We ran r2SCAN meta-GGA on AcGaO3 [Pm-3m, No. 221] and found that its formation energy per atom is -3.0 eV/atom.
When LuAlF6 [Fm-3m, No. 225] is calculated with r2SCAN meta-GGA, the formation energy per atom is -4.1 eV/atom.